First-principles data

| Compound | System | Theory | Result |
|---|---|---|---|
| the gas-phase abstraction MoCl4 + SiH3 → MoCl3 + SiH3Cl | - | ωB97X-D3(BJ) | Hirshfeld atomic charge of molybdenum in product 1 0.56 e; d(Si–Cl) of the new bond in the second product 2.05 Å; MBO of the newly formed Si–Cl bond in product 2 1.13; Hirshfeld partial charge q(Si) in the second product 0.34 e |
| gas-phase reaction MoO2Br2 + Si(NH2)3 → MoO2Br + SiBr(NH2)3 | second reactant: a molecular model of a K centre, which is a threefold Si with an unpaired electron; surface modeled: silicon nitride | ωB97X-D3(BJ) | Hirshfeld atomic charge of molybdenum in product 1 0.83 e; d(Si–Br) of the new bond in the second product 2.24 Å; MBO of the newly formed Si–Br bond in product 2 1.05; Hirshfeld partial charge q(Si) in the second product 0.43 e |
| gas-phase abstraction Mo(N(CH3)2)4 + OH → Mo(CH3NCH2)(N(CH3)2)3 + H2O | - | ωB97X-D3(BJ) | Hirshfeld atomic charge of molybdenum in product 1 0.73 e; d(O–H) of the new bond in the second product 0.96 Å; MBO of the newly formed O–H bond in product 2 1.00; Hirshfeld partial charge q(O) in the second product -0.33 e |
| bimolecular gas-phase abstraction step CH3 + MoBr4 → CH3Br + MoBr3 | - | ωB97X-D3(BJ) | Hirshfeld atomic charge of molybdenum in product 1 0.47 e; d(C–Br) of the new bond in the second product 1.93 Å; MBO of the newly formed C–Br bond in product 2 1.00; Hirshfeld partial charge q(C) in the second product -0.10 e |